Relaxed structures from a DFT study of interstitial O near the interface of amorphous Al2O3 on amorphous InGa3Zn2O8

They can include metastable forms and reference structures, such as a clean host or a free molecule. Learned potentials proposed many of the starting structures, and made any amorphous part.

A periodic cell (Al104Ga60In20O317Zn40, charge -2), relaxed in HSE06:
541
Lattice="11 11 0 -11 11 0 0 0 25.3497" pbc="T T T"
Ga -2.625 3.926 0.226
O -3.141 9.348 0.224
O 7.861 9.35 0.233
Ga -2.629 14.945 0.214
O 0.283 9.901 0.286
O 0.271 20.901 0.274
In 2.534 3.883 0.368
In 2.53 14.898 0.396
O -5.378 7.199 0.7
O 5.618 7.177 0.72
Zn -3.491 11.29 0.669
Zn 7.522 11.29 0.693
Zn -7.409 11.683 0.652
Zn 3.597 11.684 0.68
Ga -1.419 9.081 0.926
Ga -5.459 16.225 0.939
Ga 5.542 16.246 0.933
Ga -1.419 20.083 0.928
Ga 3.439 7.318 0.978
Ga 3.432 18.339 0.974
O -2.055 5.488 1.14
O 3.683 5.45 1.103
O -2.056 16.501 1.143
O 3.685 16.473 1.107
In -0.023 6.187 1.244
O 1.516 7.711 1.186
O -5.225 14.174 1.182
O 5.795 14.183 1.198
In -0.024 17.196 1.236
O 1.51 18.724 1.168
O -2.01 2.856 1.605
Zn -0.059 2.883 1.65
O -2.016 13.872 1.591
O 0.336 0.991 1.731
O -7.726 10.13 1.732
O 0.336 12.001 1.736
O -8.038 13.305 1.66
O 2.973 13.313 1.673
Zn -0.07 13.887 1.655
O 3.278 10.131 1.754
Zn -9.571 9.713 1.888
Zn 1.438 9.688 1.894
O -2.023 10.54 2.132
O 8.978 10.54 2.148
O -4.725 11.349 2.178
O 6.278 11.345 2.194
O -1.128 7.796 2.333
O 0.735 15.491 2.34
O -1.12 18.805 2.332
O 0.717 4.487 2.36
Ga -4.957 13.094 2.603
Ga 6.053 13.093 2.612
O -7.072 7.825 2.733
O 3.931 7.813 2.74
O -5.015 5.519 2.769
Zn -2.7 6.401 2.772
O -5.019 16.499 2.777
Zn -2.688 17.419 2.772
O -3.748 7.997 3.108
O 7.244 8 3.097
Ga -0.721 11.387 3.131
Ga 10.286 11.393 3.138
Zn -2.297 3.657 3.295
Ga -5.39 7.298 3.298
Ga 5.612 7.279 3.296
Zn -2.321 14.674 3.274
Ga -7.162 9.888 3.445
Ga -8.179 13.029 3.448
Ga 3.85 9.891 3.459
In -3.716 10.008 3.459
In 7.29 10.005 3.478
Ga 2.826 13.025 3.454
O 0.369 9.843 3.593
O 0.378 20.855 3.602
O -6.349 13.537 3.848
O 0.943 6.736 3.901
O -3.715 13.44 3.916
O 7.287 13.432 3.936
O 4.656 13.537 3.851
Zn -6.234 15.571 3.904
Zn 4.778 15.574 3.892
O 0.953 17.746 3.882
Ga -0.297 8.083 3.968
Ga -0.283 19.097 3.969
Ga 1.257 4.821 4.089
O -8.143 11.366 4.125
O 2.864 11.367 4.144
Ga 1.26 15.836 4.072
O -0.995 1.837 4.298
O -2.323 5.231 4.313
Zn 2.802 7.14 4.275
O -1.002 12.838 4.282
O -2.32 16.239 4.303
Zn 2.811 18.145 4.284
O -5.587 9.751 4.365
O 5.419 9.761 4.386
O 1.766 2.964 4.576
O 1.758 13.966 4.565
O 3.103 16.214 4.638
O 3.099 5.22 4.654
O -2.373 10.669 4.932
O -8.049 8.929 4.996
O 2.956 8.921 4.999
O 8.621 10.668 4.962
O -5.886 7.218 5.119
O 5.138 7.214 5.127
Zn 1.597 10.338 5.119
Zn -9.392 10.362 5.148
Ga -2.71 12.51 5.201
Ga 8.301 12.51 5.22
O -0.973 8.019 5.643
Ga -5.542 13.444 5.564
Ga 5.47 13.447 5.561
O -5.105 15.248 5.614
O 5.895 15.25 5.605
O -0.977 19.024 5.634
O 0.515 4.696 5.827
O 0.517 15.71 5.81
Zn -0.322 2.913 5.92
Ga -6.392 8.853 5.949
Zn -0.33 13.934 5.867
Ga 4.611 8.842 5.952
O -4.379 12.132 6.077
O 6.633 12.151 6.115
In -3.21 4.973 6.222
In -3.212 15.983 6.206
Zn 4.785 5.858 6.395
Zn 4.789 16.86 6.386
O -2.264 2.847 6.506
In 2.411 3.847 6.541
O -2.271 13.852 6.486
In 2.426 14.844 6.5
Zn -0.258 6.332 6.612
Zn -0.251 17.35 6.609
In -1.906 9.57 6.7
In 9.132 9.581 6.724
O 0.587 10.288 6.705
O -6.97 13.447 6.738
O 4.036 13.425 6.73
O 0.6 21.29 6.732
O -6.481 10.446 6.962
O 4.535 10.436 6.972
O -3.929 9.168 7.197
O 7.103 9.184 7.24
Ga -4.713 10.814 7.379
Ga 6.299 10.815 7.383
O 0.939 13.485 7.436
O 0.94 2.486 7.492
O -1.816 5.698 7.475
O 1.313 7.063 7.516
O -1.818 16.707 7.454
O 1.338 18.072 7.492
O -4.709 6.008 7.621
O -4.707 17.02 7.634
O 3.609 5.093 7.714
O 4.214 8.046 7.747
O -6.788 8.052 7.747
O 3.617 16.064 7.694
Ga 0.839 8.756 7.806
Zn 1.459 11.612 7.78
Ga 0.882 19.76 7.837
Zn -9.584 11.591 7.902
O -2.158 11.26 8.063
O 8.882 11.271 8.105
Ga 4.424 12.908 8.445
O -0.91 8.854 8.47
Ga -6.577 12.942 8.455
In -2.964 13.233 8.479
In 8.036 13.215 8.508
O -0.875 19.849 8.477
Ga -7.148 9.789 8.642
Ga 3.847 9.777 8.64
Zn 2.88 6.7 8.708
O -4.887 12.202 8.654
O 6.111 12.159 8.703
Zn 2.89 17.676 8.7
In -4.844 7.812 8.759
In 6.164 7.829 8.767
O 2.038 9.494 8.938
O -7.836 11.729 8.895
O 3.13 11.718 8.867
Ga -5.565 15.845 8.936
Ga 5.414 15.813 8.912
O -3.905 3.993 9.032
O -8.952 9.522 8.989
O -3.889 15.01 9.054
Ga 0.363 13.756 9.214
Ga 0.366 2.777 9.289
Zn -2.229 5.151 9.265
Zn -2.238 16.184 9.253
O -1.376 3.223 9.545
O -1.353 14.252 9.508
O -5.497 9.727 9.56
O 5.454 9.698 9.617
O -6.542 14.33 9.648
O 4.454 14.282 9.648
O 0.295 0.882 9.717
O 0.247 11.876 9.662
O 1.586 4.052 9.82
Ga -1.43 10.965 9.784
Ga 9.62 10.978 9.818
O -6.228 6.277 9.883
O 4.821 6.316 9.928
O -3.228 7.248 9.917
Ga -1.534 7.929 9.929
O 1.6 14.946 9.854
O -3.205 18.301 9.921
Ga -1.49 18.932 9.937
O -0.899 6.284 10.35
O -0.864 17.271 10.293
Zn 1.917 11.037 10.365
Zn -8.883 11.149 10.511
Zn -4.73 11.303 10.524
O -2.796 12.064 10.507
Zn 6.255 11.247 10.584
O 8.21 12.021 10.581
O 2.19 6.947 10.734
O 2.157 17.881 10.67
Ga 3.041 3.408 10.821
Ga 3.054 14.309 10.85
O -1.253 9.498 10.982
O -1.224 20.5 10.995
In 0.742 5.474 11.234
In 0.72 16.397 11.222
O -7.92 9.763 11.405
O 2.929 9.808 11.4
O 2.393 12.714 11.524
O -8.677 12.867 11.483
In -1.874 13.693 11.626
In -1.87 2.602 11.711
Ga 4.291 6.463 11.72
Zn -3.293 17.415 11.732
Ga 4.284 17.351 11.691
Zn -3.269 6.322 11.755
O -5.754 12.109 11.938
Ga 2.159 19.295 11.91
O -0.081 3.634 11.977
O 3.477 4.732 12.034
Ga 2.12 8.331 12.026
O 5.269 12.011 12.081
O -0.036 14.573 12.066
O -2.801 15.602 12.066
O 3.523 15.624 12.053
O -2.825 4.483 12.165
O -5.053 6.93 12.248
O 5.953 7.071 12.322
Zn 3.613 11.164 12.597
Zn -6.908 10.665 12.816
O -0.789 12.114 12.757
Ga 1.005 12.513 12.809
O -0.628 1.125 12.871
Ga 1.191 1.495 12.908
O -2.705 7.972 12.885
Ga -1.25 9.11 12.856
O -2.589 18.928 12.926
Ga -1.187 20.126 12.86
O 0.516 8.316 13.05
O 3.399 18.419 12.984
O 0.579 19.336 12.982
O 3.423 7.495 13.061
Ga -4.937 13.089 13.212
O 0.606 16.663 13.307
O 0.564 5.673 13.363
Ga 6.181 12.821 13.428
O -3.085 13.267 13.387
Ga -4.483 8.217 13.493
Ga 6.658 8.314 13.532
O -8.864 11.05 13.54
O -5.006 10.035 13.577
O 1.877 11.032 13.558
O 8.03 13.061 13.597
O 5.998 14.63 13.65
O -5.068 14.872 13.577
Al 0.019 4.055 13.703
Al -3.188 15.187 13.744
Zn 4.036 4.249 13.781
O 6.525 10.106 13.81
Zn 4.163 15.16 13.8
Al -3.217 4.122 13.859
Al 0.127 15.067 13.868
O 1.339 13.775 14.028
O 1.27 2.876 14.086
Al 0.675 18.078 14.289
Al 0.584 7.073 14.397
O 9.705 10.047 14.445
O -1.378 10.105 14.386
Ga -1.666 12.031 14.481
O -1.492 3.97 14.6
Ga 9.455 11.97 14.596
O -1.517 14.998 14.565
O -3.501 16.677 14.743
O -3.553 5.617 14.811
Al -7.277 7.463 14.803
Al 3.691 7.517 14.885
O -5.425 7.579 14.925
O -5.731 12.486 14.859
O 4.186 5.746 15.083
O 5.754 7.646 15.076
O -7.568 9.294 15.075
O 3.297 9.31 15.143
Al -4.774 10.99 15.056
O 4.152 16.656 15.07
Al -8.909 10.474 15.189
Al 1.91 10.468 15.216
O 5.515 12.386 15.154
O 2.036 6.803 15.317
O 2.059 17.817 15.283
O -0.704 18.302 15.335
O -0.786 7.354 15.42
Al 6.477 10.88 15.364
O 3.265 3.487 15.508
O -3.233 11.68 15.52
O 3.276 14.398 15.528
Al -5.106 16.805 15.606
Al -5.16 5.941 15.722
O -0.509 12.887 15.814
Al 1.508 13.518 15.81
O 0.813 15.293 15.819
Al -2.272 17.522 15.77
O -0.438 1.907 15.931
Al 1.457 2.542 15.864
Al 2.519 5.155 15.922
Al -2.389 6.541 15.877
O -2.87 8.251 15.919
O 8.082 11.386 15.933
Al 2.521 16.126 15.85
Al -1.202 9.184 15.955
O -8.69 11.994 16.042
Al -1.045 20.018 15.957
O 0.712 20.659 16.02
O 0.85 4.294 16.149
O 8.26 8.258 16.103
O 0.588 9.689 16.144
O 2.281 11.946 16.08
Al -6.229 13.732 16.105
Al 4.794 13.723 16.212
Al -1.137 3.583 16.412
O -5.196 9.95 16.406
Al -1.193 14.516 16.365
O -5.114 15.108 16.417
O 5.725 9.829 16.53
O 5.808 15.147 16.518
Al 6.57 8.235 16.73
Al -6.784 9.27 16.712
Al 4.059 9.387 16.753
O -1.919 5.162 16.949
O -2.006 16.147 16.905
O -2.855 2.884 16.961
O -6.943 7.579 16.991
O 4.129 7.669 17.015
O -2.815 13.773 17.003
Al -3.71 9.233 17.054
O -4.272 17.403 17.141
O -4.116 6.286 17.178
O -2.246 10.211 17.233
Al -3.642 4.442 17.362
Al -2.843 11.993 17.388
Al -3.616 15.295 17.36
O -8.006 10.178 17.536
Al 8.053 12.234 17.491
O -6.548 12.918 17.594
O 2.6 16.295 17.598
O 2.719 5.297 17.656
O 2.926 10.197 17.701
O 4.36 12.932 17.692
Al 1.239 20.625 17.735
O 1.652 2.534 17.815
O 1.617 13.603 17.772
Al 1.172 9.59 17.891
Al -8.193 12.017 17.878
Al 2.72 12.024 17.946
Al 2.9 17.962 18.126
O -0.747 20.125 18.081
O -0.599 3.452 18.239
Al 3.005 6.963 18.175
O -0.561 14.536 18.179
Al 1.25 4.342 18.262
O 1.561 7.902 18.253
O 6.621 11.629 18.335
Al 1.247 15.355 18.348
O 1.469 18.978 18.252
O -4.334 11.515 18.365
Al 0.034 1.798 18.529
O 6.893 8.545 18.46
O -0.482 9.1 18.523
O 9.456 11.817 18.491
O -4.089 8.584 18.59
O -9.995 11.183 18.583
O 1.01 11.28 18.617
Al 0.024 12.877 18.61
O 0.2 16.769 18.605
O 0.214 5.724 18.654
O -1.528 12.043 18.666
Al -3.68 6.855 18.857
Al -1.457 16.077 18.926
Al -3.683 17.834 18.884
Al -0.182 18.466 18.947
Al -1.454 5.064 18.96
Al -0.116 7.43 19.04
O -1.937 17.876 19.041
O -3.397 4.734 19.114
O -1.929 6.866 19.054
Al -5.7 12.505 19.142
O -3.422 15.784 19.054
Al 5.207 12.551 19.23
Al 9.54 10.247 19.329
Al -1.456 10.361 19.304
Al 6.462 10.08 19.38
O -6.252 9.379 19.621
O -7.464 11.931 19.607
O 4.82 9.363 19.688
Al -4.54 10.03 19.655
O 3.493 11.925 19.712
O 3.544 17.802 19.747
O 3.608 6.789 19.807
O 1.975 4.244 20.056
O 6.082 6.45 20.101
O -4.939 6.464 20.077
O -4.924 13.904 20.092
O 6.012 13.927 20.148
O 1.976 15.283 20.077
O 8.05 10.047 20.217
O 0.568 1.876 20.253
O -2.89 10.18 20.292
O 0.617 12.953 20.298
Al -9.949 11.139 20.47
Al 1.056 11.184 20.5
Al -4.752 15.699 20.498
Al 6.267 15.718 20.491
Al -6.032 7.846 20.566
O 2.145 9.732 20.601
O -8.816 9.754 20.607
O 5.852 11.478 20.634
O -1.134 4.707 20.704
Al 5.014 7.831 20.654
Al 3.819 10.435 20.69
Al -7.155 10.497 20.653
O -5.202 11.486 20.671
O -1.143 15.725 20.664
O 0.251 18.523 20.673
Al 3.044 5.471 20.806
O 0.284 7.446 20.765
O -0.51 10.449 20.837
Al 3.036 16.522 20.818
O -0.488 21.317 20.769
Al 1.41 3.028 21.213
Al 1.438 14.079 21.272
O 4.479 4.577 21.375
O -4.65 8.76 21.427
Al -4.313 12.852 21.446
O 4.458 15.638 21.407
Al 6.654 12.847 21.47
Al 0.12 16.847 21.509
Al 1.806 19.157 21.522
Al 0.171 5.779 21.56
Al 1.812 8.133 21.558
O 6.333 8.578 21.663
O -7.31 8.177 21.862
O 3.677 8.236 21.889
Al -3.223 9.599 21.907
Al 7.693 9.571 21.887
O 1.877 17.277 21.909
O -3.724 4.878 22.03
O 1.94 6.221 21.951
O 8.333 13.339 21.973
O -2.653 13.363 21.989
O -3.729 15.873 22.025
Al -2.051 4.19 22.139
Al -2.037 15.223 22.138
O -8.22 13.421 22.226
O -9.923 11.391 22.274
O 1.136 11.413 22.304
O 2.794 13.482 22.291
O 0.533 3.962 22.393
O 0.505 15.019 22.395
O -7.013 10.92 22.473
O 4.014 10.939 22.485
Al -0.263 10.201 22.592
Al -6.771 14.356 22.627
Al -0.297 21.173 22.585
O -1.778 9.04 22.748
Al 4.246 14.418 22.664
O -1.818 20.059 22.72
O -1.069 5.99 22.835
O -5.278 13.431 22.829
O -1.131 17.048 22.759
O -3.767 11.085 22.888
O 7.207 11.083 22.875
O 5.723 13.466 22.857
Al -8.446 11.81 23.027
O 0.899 19.829 23.036
O 0.915 8.836 23.059
Al 2.598 11.845 23.058
Al -4.331 5.764 23.436
O -5.885 6.424 23.433
O 5.083 6.409 23.429
Al -4.351 16.772 23.426
Al -6.713 7.921 23.466
Al 4.295 7.929 23.479
Al -5.522 10.819 23.473
Al 5.474 10.804 23.514
Al -2.468 12.359 23.461
Al 8.518 12.357 23.465
Al -1.675 18.478 23.544
Al -1.63 7.455 23.55
O -1.684 3.738 23.937
O -0.96 11.493 23.892
O 10.021 11.477 23.876
O -1.67 14.797 23.943
O -3.325 7.118 23.995
O -3.342 18.107 24.035
Al 0.078 3.986 24.054
O -5.512 9.143 24.075
Al 0.092 14.992 24.065
O 5.454 9.154 24.168
O -6.886 14.462 24.388
O 4.132 14.507 24.427
O -8.034 8.039 24.627
O 2.968 8.025 24.643
O -8.855 11.56 24.686
O 2.165 11.574 24.71
Al -5.226 13.58 24.749
O -4.292 4.597 24.832
Al 1.135 8.399 24.79
Al 5.772 13.587 24.77
O -4.306 15.589 24.82
Al 1.124 19.399 24.775
O -5.817 11.846 24.883
O 5.174 11.862 24.898
O -3.412 12.915 24.864
O 7.582 12.903 24.876
O 0.969 5.147 25.021
O -0.649 7.705 25.009
Al -4.342 8.187 25.021
O 0.978 16.168 25.013
O -0.662 18.71 24.987
O 0.56 2.603 25.061
Al 6.65 8.183 25.056
O 0.576 13.616 25.067
Al 0.432 0.759 25.209
Al 0.447 11.763 25.218
